compound; symmetry; system; functional; remark; result
orthorhombic CO2; Pnma; -; B3LYP; -; computed VBM–CBM gap 8.54 eV
orthorhombic Co4PtMn; Cmmm; -; PET-OMat-S (machine-learned potential); -; "shear modulus (VRH average) 86.01 GPa; VRH Young's modulus 220.7 GPa; VRH Poisson's ratio 0.283; longitudinal sound speed in the polycrystalline material 5.053 km/s; polycrystalline shear wave velocity 2.781 km/s; Debye characteristic temperature from elastic data 402.1 K"
AgCu8; P-31m; -; PBEsol+D3(BJ); doubtful; electronic DOS in a window of about ±0.2 eV centered on the Fermi energy 0.256 states/eV per atom
MgSn3N4; Pm-3m; -; PET-OMat-S (machine-learned potential); -; average volume per atom 13.0 Å³/atom
Pb6Mg2TeSSe6; I4mm; -; DFT-LDA; doubtful: it includes the strain energy of another functional's geometry; ΔEf -0.69 eV/atom
monoclinic Sn6SSe2Te3; C2/m; -; r2SCAN meta-GGA; -; Sn-site bond length averaged over the 6 nearest neighbours 3.081 Å
mu-phase Ni6Ta7; -; -; EAM (force field); -; lowest optical-branch frequency at the BZ center (negative for an imaginary mode) 31.93 cm⁻¹
rhombohedral Pb7CdTe8; R3m; on the lattice of CdHg7Te8; r2SCAN meta-GGA; -; "mean distance to the closest neighbouring atom 2.893 Å; Pb-site bond length averaged over the 4 nearest neighbours 2.916 Å"